At the r2SCAN0 level, K<sub>2</sub>CuGa<sub>3</sub>Se<sub>6</sub> (C2/c) (structure from r2SCAN with the rVV10 vdW correction) shows a computed min. direct gap of 3.33 eV.
According to B3LYP, cubic NaClO<sub>3</sub> has a computed min. direct gap of 7.81 eV.